DFT results

Formula, Symmetry, Case, Functional, Remark, Result
TaW2MoS8, "Pmm2, No. 25", "substitutional Nb impurity at the W site (site 1 of 2), 12.5% Nb doping", PBE+D3(BJ), -, N(E) within ~0.4 eV of E_F 0.279 states/eV per atom
NbW3Se8, Pmm2, "neutral Se vacancy (site 4 of 4), 24-atom cell", r2SCAN+D3(BJ), "doubtful: the average over energy may be far from the value at the Fermi level itself, and can even change the other way", N(E) within ~0.4 eV of E_F 0.152 states/eV per atom
PbSi3C3Sn, -, sheet, PBE, doubtful, N(E) within ~0.4 eV of E_F 0.208 states/eV per atom
Hf5ZrN6, "C2/m, No. 12", -, PBE, -, N(E) within ~0.4 eV of E_F 0.288 states/eV per atom
Ba2LaCu2TaO8, "P4/mmm, No. 123", "neutral interstitial H atom, 28-atom simulation cell", r²SCAN, -, N(E) within ~0.4 eV of E_F 0.162 states/eV per atom
G-phase Ti6Ni16Ge7, -, "neutral Ge vacancy (site 2 of 2), 29-atom simulation cell", r²SCAN, -, N(E) within ~0.4 eV of E_F 0.686 states/eV per atom
NbMo3N4, "P-6m2, No. 187", "neutral Mo vacancy (site 2 of 2), 32-atom simulation cell", r²SCAN, -, N(E) within ~0.4 eV of E_F 0.345 states/eV per atom
ZrP2, Pnma, -, revPBE, -, N(E) within ~0.4 eV of E_F 0.182 states/eV per atom
MoVS4, -, nanosheet, r²SCAN, -, N(E) within ~0.4 eV of E_F 0.445 states/eV per atom
Hf2CN, "R-3m, No. 166", -, PBE, -, N(E) within ~0.4 eV of E_F 0.223 states/eV per atom
ZrPtSi2, Pmn21, "As substituting for Si (next to 4 Pt, 3 Si and 3 Zr), 25% As", PBEsol, -, N(E) within ~0.4 eV of E_F 0.487 states/eV per atom
TaW, "Cmmm, No. 65", -, r²SCAN, -, N(E) within ~0.4 eV of E_F 0.720 states/eV per atom
Si8C7Ge, "Pm, No. 6", -, PW91, -, N(E) within ~0.4 eV of E_F 0.076 states/eV per atom
ScNbInC, "P-6m2, No. 187", -, PBEsol, -, N(E) within ~0.4 eV of E_F 0.399 states/eV per atom
MoTa3O8, "Cm, No. 8", -, r²SCAN, -, N(E) within ~0.4 eV of E_F 0.162 states/eV per atom; spin polarisation near the Fermi level -53.15 %; max. atomic spin moment m_s 1.219 μ_B
Mg3Sc, "Pm-3m, No. 221", "substitutional Li impurity at the Mg site, 1 of 24 replaced", PBE, -, N(E) within ~0.4 eV of E_F 0.851 states/eV per atom
Ti3WAl8, Amm2, "neutral W-on-Ti antisite (site 1 of 3), 36-atom cell", PBEsol, -, N(E) within ~0.4 eV of E_F 0.530 states/eV per atom
MoZrS4, "P-6m2, No. 187", "substitutional Bi impurity at the S site (next to 3 Mo), 1 of 16 replaced", PBE+D3(BJ), -, N(E) within ~0.4 eV of E_F 0.368 states/eV per atom
NiPdGeSi, Pm, -, RPBE, -, "N(E) within ~0.4 eV of E_F 0.337 states/eV per atom; energy of mixing ΔE_mix (reference states: Ni2GeSi and Pd2GeSi, both in space group Pmc21) 42.83 meV atom⁻¹"
Mn4CoNiCu2Sb4, "I-42m, No. 121", -, PBEsol, -, "N(E) within ~0.4 eV of E_F 0.339 states/eV per atom; spin polarisation near the Fermi level 30.22 %; max. atomic spin moment m_s 3.719 μ_B; energy of mixing ΔE_mix (reference states: Mn2CoCuSb2 and Mn2NiCuSb2, both in space group P-4m2) -3.551 meV atom⁻¹"
TaSnS2, P63/mmc, "neutral Ta interstitial, 32-atom cell", PW91, -, N(E) within ~0.4 eV of E_F 0.265 states/eV per atom
ordered RuP0.5Sb0.5, "Pmn21, No. 31", "substitutional Se impurity at the P site, 12.5% Se doping", PBE, "doubtful: the average over energy may be far from the value at the Fermi level itself, and can even change the other way", N(E) within ~0.4 eV of E_F 0.614 states/eV per atom
WMo2C3, "P-6m2, No. 187", -, rSCAN, -, N(E) within ~0.4 eV of E_F 0.200 states/eV per atom
γ-brass Ir2Zn11, -, "substitutional Ni impurity at the Ir site, 1 of 4 replaced", LAK, -, N(E) within ~0.4 eV of E_F 0.233 states/eV per atom
Ta3W4, R3, -, r²SCAN, -, N(E) within ~0.4 eV of E_F 0.581 states/eV per atom
Zr2SSe2Te, "P3m1, No. 156", -, LDA, -, N(E) within ~0.4 eV of E_F 0.499 states/eV per atom
eta-AuSn4, "Ccce, No. 68", "substitutional Pt impurity at the Au site, 25% Pt doping", revPBE, -, N(E) within ~0.4 eV of E_F 0.408 states/eV per atom
NbW2S6, -, "neutral S vacancy (next to 1 Nb and 2 W) in a sheet, 27-atom cell", GFN1-xTB (tight binding), -, N(E) within ~0.4 eV of E_F 0.561 states/eV per atom
Au (gold), -, -, PBE, -, N(E) within ~0.4 eV of E_F 0.317 states/eV per atom
PdNiSi2, "Pmn21, No. 31", "neutral Ni vacancy, 32-atom simulation cell", PBE, -, N(E) within ~0.4 eV of E_F 0.303 states/eV per atom
GeSi3C3Sn, "P3m1, No. 156", "substitutional P impurity at the Si site (next to 1 C), 1 of 12 replaced", PBE, -, N(E) within ~0.4 eV of E_F 0.181 states/eV per atom
CoNi3Si8, "R-3m, No. 166", -, PBE, -, N(E) within ~0.4 eV of E_F 0.228 states/eV per atom